Simulation summary

Sc3Zr3IrTe2 (No. 189) by r2SCAN meta-GGA -> g(EF) 0.68 per eV per atom
CuAgIn2 (No. 38) by r2SCAN meta-GGA -> g(EF) 0.30 per eV per atom
Ca2Ni2Sn3 (No. 12) by r2SCAN meta-GGA -> g(EF) 0.46 per eV per atom
LaZn4Ga2 (Cmmm) by r2SCAN meta-GGA -> g(EF) 0.30 per eV per atom
Ni2PdPt3 (No. 123) by r2SCAN meta-GGA -> g(EF) 0.84 per eV per atom
Y3Ag2In3 (No. 189) by r2SCAN meta-GGA -> g(EF) 0.55 per eV per atom
TaCrGa (No. 74) by r2SCAN meta-GGA -> g(EF) 0.59 per eV per atom
Ca4GaN (Cmcm) by r2SCAN+rVV10 -> g(EF) 0.40 per eV per atom